The (11-20) surface of AcTlSe2 [R-3m] (6.8 Å film) was studied in sX-LDA, where its calculated bandgap equals 1.08 eV.

Within B1WC, GaAl5N5P [No. 146] is found to have a calculated bandgap of 3.43 eV.

GaNi2Sc3 [No. 123] was studied in HISS, where its calculated bandgap equals 0.00 eV.

Within HSE06, the (100) surface of LaZnNiGe2 [I-4m2] (6.2 Å film) is found to have a calculated bandgap of 0.00 eV.

Ag6Au2Sb [No. 71] was studied in r2SCAN, where its calculated bandgap equals 0.00 eV.

Bi6AuPd3Sb2(0001) [No. 148] (7.9 Å thick) was studied in PBEsol, where its calculated bandgap equals 0.00 eV.

Within HSE06, a (100)-oriented slab of Mo2Y2Ge2C (roughly 9 angstroms thick, using the ordered phase's crystallographic axes, outermost molybdenum atoms replaced by tungsten) is found to have a calculated bandgap of 0.00 eV.

The (010) surface of CdZnO2 [Cmc21] (12.6 Å film) was studied in BEEF-vdW (remark: doubtful: the gap is so narrow that the bands may be crossed or inverted), where its calculated bandgap equals 0.13 eV.

A two-dimensional (2D) nanosheet of ordered ZrS1.75Se0.25 [No. 8] (thickness 1 layer) was studied in GW (G0W0@PBEsol), where its calculated bandgap equals 2.25 eV.

When U3Si (I4/mcm) is measured, the band gap is 0 eV (metallic, no gap). Within PBEsol+SOC, tetragonal U3Si is found to have a calculated bandgap of 0.00 eV.

Within PBEsol, Mn2CrSi(110) [No. 225] (9.8 Å thick) (remark: doubtful) is found to have a calculated bandgap of 0.00 eV.

Experiment gives bulk VNi2Al (Heusler, Fm-3m) a band gap of 0 eV (a metal, no gap). The (110) surface of VNi2Al [P4/mmm] (3.7 Å film) was studied in PBEsol+SOC, where its calculated bandgap equals 0.00 eV.

Y2VAsO8 [I-4] was studied in HSE06, where its calculated bandgap equals 4.77 eV.

A two-dimensional (2D) nanosheet of Mo2W3S7Se3 [No. 8] (thickness 1 layer) was studied in HISS+SOC, where its calculated bandgap equals 1.94 eV.

Mn4Ni3Co [No. 229] was studied in AM05, where its calculated bandgap equals 0.00 eV.

La5P4S(001) [No. 139] (14.9 Å thick) was studied in HSE06, where its calculated bandgap equals 0.00 eV.

Within WC, GaInAgLa [No. 216] is found to have a calculated bandgap of 0.00 eV.

Within HSE06, UKCsBr6 [No. 216] (remark: doubtful) is found to have a calculated bandgap of 0.00 eV.

Au2BaGeTe4(010) [No. 23] (4.0 Å thick) was studied in HSE06, where its calculated bandgap equals 2.09 eV.

Within HSE12s, Sn2NbTaS4Se4 [No. 2] is found to have a calculated bandgap of 0.00 eV.

Within HSE06, MoVTa [No. 74] is found to have a calculated bandgap of 0.00 eV.

CuAgS6 [No. 12] was studied in LDA, where its calculated bandgap equals 0.00 eV.

Within HISS, Rh3La2Ge(10-10) [No. 194] (9.7 Å thick) is found to have a calculated bandgap of 0.00 eV.

Within HSE06, Co4W2Nb5Ti [No. 139] is found to have a calculated bandgap of 0.00 eV.

Pb2RuKO6(010) [No. 14] (9.4 Å thick) was studied in PBEsol, where its calculated bandgap equals 0.00 eV.

Al4Cu(10-11) [No. 166] (7.3 Å thick) was studied in HSE06, where its calculated bandgap equals 0.00 eV.

Within HSE06, Ga3AlCa2B4O14 [No. 146] is found to have a calculated bandgap of 5.93 eV.

PbSnIn2Pt4Ba4Ge8 [No. 107] was studied in HSEsol, where its calculated bandgap equals 0.00 eV.

In4La3Mg2(110) [No. 12] (9.0 Å thick) was studied in PBEsol, where its calculated bandgap equals 0.00 eV.

TiTa4Hf3Si4 [No. 38] was studied in BEEF-vdW, where its calculated bandgap equals 0.00 eV.

Within B1WC, NiSr4S6 [No. 167] is found to have a calculated bandgap of 1.23 eV.

Within HISS, Pt7ZnV [No. 44] is found to have a calculated bandgap of 0.00 eV.